Simulation summary

Ti/AlP (001) contact; r2SCAN with HSE06 band edges (remark: this method failed a lab check: a barrier's change between two contacts on one III–V crystal; this method failed a lab check: a barrier's change between two nitrides or other such compounds on Si or Ge); electron barrier: 0.42 eV; hole barrier: 1.83 eV